DFT results

Calculations on the (100) surface of TaAs (I41md) (3.5 Å film) with GGA-PBE yield a specific surface energy of 1.60 J/m².